At the PET-OMat-S (machine-learned potential) level, Au-site Cu (Cu_{Au}) (next to 9 Au, 1 La and 4 Zn) in LaAu₇Zn₅ (space group C2, #5) (1 out of 14) (remark: doubtful) shows a substitution energy of 0.50 eV. According to hybrid DFT (HSE06), Se-site Cl (Cl_{Se}) (next to 6 Pb) in PbSnSe₂ (space group R3̄m, #166) (1 out of 16) has a substitution energy of -0.03 eV. At the DFT (LDA) level, Pt-site Fe (Fe_{Pt}) (site 2 of 2) in HfSnPt₂Se₈ (space group P2/m, #10) (1 out of 4) (remark: doubtful: it includes the strain energy of another functional's geometry) shows a substitution energy of 0.39 eV. At the BEEF-vdW level, P-site Se (Se_{P}) (site 1 of 2) in In₆P₂As₃Sb (space group P1, #1) (1 out of 4) (remark: doubtful: it includes the strain energy of another functional's geometry) shows a substitution energy of -0.39 eV. At the hybrid DFT (HSE06) level, Co-site Ni (Ni_{Co}) in BaCoGa₆ (space group P4/mmm, #123) (1 out of 4) shows a substitution energy of -1.33 eV. According to BLYP, Rb-site Cs (Cs_{Rb}) in Rb₂HgSnTe₄ (space group I4̄2m, #121) (1 out of 8) (remark: doubtful: it includes the strain energy of another functional's geometry) has a substitution energy of -0.09 eV. According to DFT (PBEsol), Ba-site Cs (Cs_{Ba}) in BaMgLa₂O₅ (space group Immm, #71) (1 out of 5) (remark: doubtful: it relaxed to a cell whose proportions differ from the given one's by over 8%) has a substitution energy of 3.84 eV. At the PET-OMAD-S (machine-learned potential) level, Te-site Se (Se_{Te}) (site 4 of 4) in NbMo₂ReTe₈ (space group Pmm2, #25) (1 out of 32) (remark: doubtful: it includes the strain energy of another functional's geometry) shows a substitution energy of -0.62 eV. At the DFT (PBEsol) level, Au-site Co (Co_{Au}) in Nb₃Au₂ (space group I4/mmm, #139) (1 out of 10) shows a substitution energy of 0.72 eV. According to DFT (LDA), O-site Br (Br_{O}) in ferroelectric LiNbO₃ (space group R3c, #161) (1 out of 24) (remark: doubtful: it includes the strain energy of another functional's geometry) has a substitution energy of 4.80 eV. According to rMS-RPBEl, Cu-site Sn (Sn_{Cu}) in stannite Cu₂ZnGeSe₄ (1 out of 8) (remark: doubtful: it includes the strain energy of another functional's geometry) has a substitution energy of 1.57 eV. According to hybrid DFT (HSE06), Sb-site As (As_{Sb}) (next to 4 Al) in ordered Ga₀.₂₅Al₀.₇₅Sb (space group Amm2, #38) (1 out of 16) (remark: doubtful: it includes the strain energy of another functional's geometry) has a substitution energy of -0.53 eV.